Calculations on the etch step (*N)2(*NH)Si(OH) + H2O(g) + H2O(g) → (*N)2Si(OH)2···*NH2 + H2O(g) (H2O adding across the Si-N back bond (to *NH), with a second H2O as the proton's relay) on (0001) face of beta-Si3N4 carrying 6.0 OH and 6.0 NH groups per square nanometer (simulation cell of 1.50 nm²) with transition-state theory on r2SCAN+rVV10 (remark: this method missed its lab check on barriers; a higher saddle may lie on the way; the surface is metastable, as it has a lower form) yield a log10 of the rate constant of crossing the barrier in s⁻¹ (from the adsorbed state, 25 °C) of -35.0, a log10 of the rate constant of crossing the barrier in s⁻¹ (from the adsorbed state, 250 °C) of -15.0 and a log10 of the rate constant of crossing the barrier in s⁻¹ (from the adsorbed state, 600 °C) of -4.5. With transition-state theory on HSE06-D3(BJ)//r2SCAN+rVV10, we obtain for the reaction Y-O-H* + Zr(NMe2)4 → Y-O-Zr(NMe2)3* + HNMe2 (next cycle's ligand exchange; following O-H* + YCp3 → O-Y(C5H5)2* + CpH and then O-Y(C5H5)2* + H2O → O-Y(C5H5)(OH)* + CpH and then O-Y(C5H5)(OH)* + H2O → O-Y(OH)2* + CpH; the grafted Y is bonded to three O and one OH of the surface) on α-cristobalite SiO2(101) with 4.9 single silanols per nm² (1.63 nm² cell) (remark: r2SCAN+rVV10 missed its lab check on barriers; a barrierless path may exist; a lower path may exist; a surface group had already gained or lost an atom, unlike in the equation; the starting fragment isn't quite the equation's) a log10 of the rate constant of crossing the barrier in s⁻¹ (from the adsorbed state, 100 °C) of 7.7, a log10 of the rate constant of crossing the barrier in s⁻¹ (from the adsorbed state, 200 °C) of 8.8, a log10 of the rate constant of crossing the barrier in s⁻¹ (from the adsorbed state, 300 °C) of 9.5 and a log10 of the rate constant of crossing the barrier in s⁻¹ (from the adsorbed state, 400 °C) of 10.0. With transition-state theory on HSE06-D3(BJ)//r2SCAN+rVV10 with a ωB97M-V cluster correction, we obtain for the reaction GeH3SiH3(g) + H* → GeH3* + SiH4(g) (exchange with a surface group; the molecule's Ge atom gives one of its own H atoms to the leaving group, and takes the surface's) at a surface Si atom on H-covered Si(111) (1.15 nm² cell) (remark: not checked against measurements) a log10 of the rate constant of crossing the barrier in s⁻¹ (from the adsorbed state, 800 °C) of 5.9. With transition-state theory on rev-vdW-DF2//r2SCAN+rVV10, we obtain for the reaction SbH* → Sb* + H* (decomposition of an adsorbed fragment; the group's H moves to a surface Ge atom that is two bonds from its site) bridging the two atoms of one dimer (Ge and Ge) on otherwise clean Ge(001)-2×1 (2.56 nm² cell) (remark: r2SCAN+rVV10 missed its lab check on barriers) a log10 of the rate constant of crossing the barrier in s⁻¹ (300 °C) of 6.4, a log10 of the rate constant of crossing the barrier in s⁻¹ (400 °C) of 7.4 and a log10 of the rate constant of crossing the barrier in s⁻¹ (500 °C) of 8.1. Calculations on the reaction AlCl3(g) → AlCl2* + Cl* (dissociative adsorption; AlCl2 goes to the Al adatom and Cl to the Al rest atom) at an adatom and the nearest rest atom (bare Al and bare Al) on clean AlN(0001)-(2×2) with Al adatoms (A = 1.00 nm² per surface cell) with transition-state theory on HSE06-D3(BJ)//r2SCAN+rVV10 (remark: r2SCAN+rVV10 missed its lab check on barriers; a barrierless path may exist; a lower path may exist; one fragment hasn't reached its own site; the saddle may be that of another motion) yield a log10 of the rate constant of crossing the barrier in s⁻¹ (from the adsorbed state, 1100 °C) of 10.3, a log10 of the rate constant of crossing the barrier in s⁻¹ (from the adsorbed state, 1350 °C) of 10.8 and a log10 of the rate constant of crossing the barrier in s⁻¹ (from the adsorbed state, 1600 °C) of 11.1. With transition-state theory on rev-vdW-DF2//r2SCAN+rVV10, we obtain for the reaction AsH2C(CH3)3(g) → AsHC(CH3)3* + H* (dissociative adsorption) at the two atoms of one dimer (bare As and bare As) on bare InAs(001)-β2(2×4) (top-layer dimer, 2.96 nm² cell) (remark: r2SCAN+rVV10 missed its lab check on barriers; the adsorbed state is at another site) a log10 of the rate constant of crossing the barrier in s⁻¹ (from the adsorbed state, 400 °C) of 3.5, a log10 of the rate constant of crossing the barrier in s⁻¹ (from the adsorbed state, 550 °C) of 5.2 and a log10 of the rate constant of crossing the barrier in s⁻¹ (from the adsorbed state, 700 °C) of 6.4. With transition-state theory on RPBE//r2SCAN+rVV10, we obtain for the reaction SiH2Cl* + H* → SiH2* + HCl(g) (elimination from an adsorbed fragment; the group's Cl leaves with the other site's H, and its Si atom bonds to that site) at an atom of a step's edge and a top atom bonded to it (Si-SiH2Cl and C-H) on otherwise H-terminated 4H-SiC(000-1) with bilayer steps (A = 2.62 nm² per surface cell) (remark: not checked against measurements) a log10 of the rate constant of crossing the barrier in s⁻¹ (1100 °C) of 2.9, a log10 of the rate constant of crossing the barrier in s⁻¹ (1350 °C) of 4.4 and a log10 of the rate constant of crossing the barrier in s⁻¹ (1600 °C) of 5.6. With transition-state theory on RPBE//r2SCAN+rVV10, we obtain for the reaction As (adatom) + P (top layer) → As (top layer) + P (adatom) (an adatom's exchange into the top layer) on clean InP(110) (1.47 nm² cell) (remark: not checked against measurements) a log10 of the rate constant of crossing the barrier in s⁻¹ (400 °C) of 7.6, a log10 of the rate constant of crossing the barrier in s⁻¹ (550 °C) of 8.6 and a log10 of the rate constant of crossing the barrier in s⁻¹ (700 °C) of 9.2. Calculations on the ligand transfer F* + SiBr(CH3)3 → Br* + SiF(CH3)3, which hands Br to a top Li atom (originally bonded to 5 F) on LiF(100) surface (surface area of 1.18 nm² per cell) with transition-state theory on rev-vdW-DF2//r2SCAN+rVV10 (remark: r2SCAN+rVV10 missed its lab check on barriers; the products lie above the transition state) yield a log10 of the rate constant of crossing the barrier in s⁻¹ (from the adsorbed state, 150 °C) of -2.9, a log10 of the rate constant of crossing the barrier in s⁻¹ (from the adsorbed state, 250 °C) of 0.0 and a log10 of the rate constant of crossing the barrier in s⁻¹ (from the adsorbed state, 350 °C) of 2.0. Calculations on the reaction Al(CH3)3(g) → Al(CH3)2* + CH3* (dissociative adsorption; Al(CH3)2 goes to the Sb atom and CH3 to the Al atom) at two bonded surface atoms (bare Al and bare Sb) on bare AlSb(110) surface (A = 1.61 nm² per surface cell) with transition-state theory on r2SCAN+rVV10 (remark: this method missed its lab check on barriers) yield a log10 of the rate constant of crossing the barrier in s⁻¹ (from the adsorbed state, 400 °C) of 12.1. Calculations on the reaction Ta(NMe2)5 → Ta(NMe2)4* + NMe2* (dissociative adsorption) on pristine Cu(111) surface (A = 0.88 nm² per surface cell) with transition-state theory on r2SCAN+rVV10 (remark: this method missed its lab check on barriers; crowded by its periodic images) yield a log10 of the rate constant of crossing the barrier in s⁻¹ (from the adsorbed state, 100 °C) of -3.3, a log10 of the rate constant of crossing the barrier in s⁻¹ (from the adsorbed state, 200 °C) of 0.2, a log10 of the rate constant of crossing the barrier in s⁻¹ (from the adsorbed state, 300 °C) of 2.4 and a log10 of the rate constant of crossing the barrier in s⁻¹ (from the adsorbed state, 400 °C) of 4.0. With transition-state theory on rev-vdW-DF2//r2SCAN+rVV10, we obtain for the reaction WF5* → WF4* + F* (further dissociation; following WF6 → WF5* + F*; the grafted W is bonded to five Co of the surface) on pristine Co(0001) surface (A = 0.84 nm² per surface cell) (remark: not checked against measurements) a log10 of the rate constant of crossing the barrier in s⁻¹ (100 °C) of 11.5, a log10 of the rate constant of crossing the barrier in s⁻¹ (200 °C) of 11.8, a log10 of the rate constant of crossing the barrier in s⁻¹ (300 °C) of 12.0 and a log10 of the rate constant of crossing the barrier in s⁻¹ (400 °C) of 12.2. With transition-state theory on r2SCAN+rVV10, we obtain for the reaction O-H* + MgCp2 → O-Mg(C5H5)* + CpH (first ligand exchange) on hydroxylated α-Al2O3(0001) with 5.1 terminal and 5.1 bridging OH per nm² (in-plane supercell area of 1.37 nm²) (remark: this method missed its lab check on barriers; other bonds change too) a log10 of the rate constant of crossing the barrier in s⁻¹ (from the adsorbed state, 100 °C) of 5.5, a log10 of the rate constant of crossing the barrier in s⁻¹ (from the adsorbed state, 200 °C) of 7.0, a log10 of the rate constant of crossing the barrier in s⁻¹ (from the adsorbed state, 300 °C) of 7.9 and a log10 of the rate constant of crossing the barrier in s⁻¹ (from the adsorbed state, 400 °C) of 8.6. Calculations on the reaction O-H* + O-ZrBr3* → (O)2ZrBr2* + HBr (later ligand exchange; following O-H* + ZrBr4 → O-ZrBr3* + HBr; the grafted Zr is bonded to two O and one OH of the surface) on hydroxylated ZrO2 (monoclinic) (-111), 4.5 bridging OH/nm^2 (A = 1.33 nm² per surface cell) with transition-state theory on RPBE//r2SCAN+rVV10 (remark: r2SCAN+rVV10 missed its lab check on barriers; may be largely strain; the products lie above the transition state; the saddle may be that of another motion) yield a log10 of the rate constant of crossing the barrier in s⁻¹ (from an intermediate, 100 °C) of -3.6, a log10 of the rate constant of crossing the barrier in s⁻¹ (from an intermediate, 200 °C) of 0.0, a log10 of the rate constant of crossing the barrier in s⁻¹ (from an intermediate, 300 °C) of 2.4 and a log10 of the rate constant of crossing the barrier in s⁻¹ (from an intermediate, 400 °C) of 4.0. Calculations on the etch step *RuO2 + *F → RuO2F(g) (the Ru is an adatom, and takes F from the terrace) on Ru(10-10) whose terrace holds 1.1 F atoms per nm² (surface area of 0.92 nm² per cell) with transition-state theory on rev-vdW-DF2//r2SCAN+rVV10 (remark: not checked against measurements; its electronic state is in doubt; r2SCAN+rVV10's magnetism here may be an artefact; the products lie above the transition state) yield a log10 of the rate constant of crossing the barrier in s⁻¹ (25 °C) of 0.6, a log10 of the rate constant of crossing the barrier in s⁻¹ (250 °C) of 5.7 and a log10 of the rate constant of crossing the barrier in s⁻¹ (600 °C) of 8.4. Calculations on the reaction Al(CH3)2* → AlCH3* + CH3* (decomposition of an adsorbed fragment; the group's CH3 moves to a surface In atom that is three or more bonds from its site, and its Al atom bonds to a surface N atom that is two bonds from its site) at two bonded surface atoms (In-H and N-Al(CH3)2) on otherwise clean InN(10-10) (1.61 nm² cell) with transition-state theory on RPBE//r2SCAN+rVV10 (remark: r2SCAN+rVV10 missed its lab check on barriers) yield a log10 of the rate constant of crossing the barrier in s⁻¹ (from an intermediate, 400 °C) of 11.8, a log10 of the rate constant of crossing the barrier in s⁻¹ (from an intermediate, 550 °C) of 11.9 and a log10 of the rate constant of crossing the barrier in s⁻¹ (from an intermediate, 700 °C) of 12.0.